Calculated properties

| compound | space group | system | theory | remark | result |
|---|---|---|---|---|---|
| 4H-silicon carbide | - | Ti_{Si}-H_{i} complex, in its lowest form at each charge | HSE06 | not checked against measurements | transition level above the valence band top at a hydrostatic volume change of -1.5% (+1/-1) 1.817 eV; transition level above the valence band top at a hydrostatic volume change of +1.5% (+1/-1) 1.848 eV; transition level above the valence band top at -2% biaxial strain in the (001) plane (+1/-1) 1.655 eV; transition level above the valence band top at +2% biaxial strain in the (001) plane (+1/-1) 1.794 eV; transition level above the valence band top at -1% strain under uniaxial stress along [100] in the most favourable orientation (+1/-1) 1.748 eV; transition level above the valence band top at +1% strain under uniaxial stress along [100] in the most favourable orientation (+1/-1) 1.811 eV |
| amorphous InGaZnO_x (In/Ga/Zn molar ratio 2/3/1) | - | O atom (of a hydroxyl; neighbours Ga at 1.88 Å (which has 4 O), In at 2.15 Å (6 O); H at 0.988 Å; 0.99 Å from the defect) at interstitial H (charge +1; as a hydroxyl; nearest metals Ga at 2.4 Å, In at 2.5 Å, Ga at 2.5 Å, Ga at 2.8 Å and Ga at 3.0 Å), 1 eV broadening, energy scale calibrated to ZnO's measured peak | r²SCAN with half a core hole | such values missed their lab check; a learned potential made the glass; includes a lasting rearrangement of the glass | onset of the O K-edge absorption (where the cross-section reaches 0.25 Mb) 533.70 eV; centroid of the O K-edge absorption (over 528 to 548 eV) 540.21 eV; peak energy of the O K-edge absorption (1st of 2 peaks) 536.1 eV; peak energy of the O K-edge absorption (2nd of 2 peaks) 539.5 eV |
| a-GeS2 | - | reaction S-S + CH3OH → S-OCH3 + H-S of one molecule with one S-S bond, lowest found in a search over such bonds | r²SCAN+rVV10 | barely checked against measurements; a learned potential made the glass; probably about 0.2 eV too low, to judge by coupled cluster on molecules; a higher saddle may lie on the way | transition-state energy (relative to the free gas and the empty glass) 2.11 eV |
| SiH3CH3 on Si-terminated MnP-type RhSi(011) (cell axes b < a < c) pre-covered with 8.8 Cl/nm² | - | 1.58 nm² cell | optB88-vdW//rev-vdW-DF2 | the same calculation in rev-vdW-DF2 missed its lab check on clean surfaces; a pose with a barely broken bond is lower; an adsorbed state may be short-lived | adsorption energy (negative if bound) -0.36 eV |
| rutile titania | P4_2/mnm | Pt_{Ti}, net spin 1 μB at charge +1 and 0 μB at charge 0 | DD-r²SCAN | depends on the cell's size; the host also self-traps holes; such barriers missed their lab check, and real ones can be far lower | Marcus capture barrier (hole capture at charge 0) 0.00 eV |
| gaseous CHFBr | - | name: bromofluoromethyl radical | binary-encounter-Bethe (BEB) theory on G0W0 levels//ωB97X-D3(BJ) | not checked against measurements | electron-impact ionization rate coefficient (Maxwellian electrons, kT = 2 eV) 1.8e-16 m³/s; electron-impact ionization rate coefficient (Maxwellian electrons, kT = 3 eV) 1.4e-15 m³/s; electron-impact ionization rate coefficient (Maxwellian electrons, kT = 5 eV) 9.4e-15 m³/s; electron-impact ionization rate coefficient (Maxwellian electrons, kT = 10 eV) 4.9e-14 m³/s |
| gaseous IrCp(vtms) | - | name: (cyclopentadienyl)(vinyltrimethylsilane)iridium | G0W0@ωB97X-D3(BJ)//ωB97X-D3(BJ) | not checked against measurements | binding energy of occupied level 13 (counted from the highest, with levels of like energy grouped) 13.5 eV; binding energy of occupied level 14 (counted from the highest, with levels of like energy grouped) 13.9 eV; binding energy of occupied level 15 (counted from the highest, with levels of like energy grouped) 13.9 eV; binding energy of occupied level 16 (counted from the highest, with levels of like energy grouped) 14.3 eV; binding energy of occupied level 17 (counted from the highest, with levels of like energy grouped) 14.4 eV; binding energy of occupied level 18 (counted from the highest, with levels of like energy grouped) 15.0 eV |
| exchange reaction ScBr3(g) + GeH4(g) → ScHBr2(g) + GeH3Br(g) | - | - | collision-limit rate theory on PBE0-D3(BJ)//ωB97X-D3(BJ) | not checked against measurements; no saddle was found, and the real rate may be far lower | log10 of an upper bound on the rate constant in cm³ molecule⁻¹ s⁻¹ (100 °C, high-pressure limit) -28.8; log10 of an upper bound on the rate constant in cm³ molecule⁻¹ s⁻¹ (200 °C, high-pressure limit) -24.3; log10 of an upper bound on the rate constant in cm³ molecule⁻¹ s⁻¹ (300 °C, high-pressure limit) -21.3; log10 of an upper bound on the rate constant in cm³ molecule⁻¹ s⁻¹ (400 °C, high-pressure limit) -19.2 |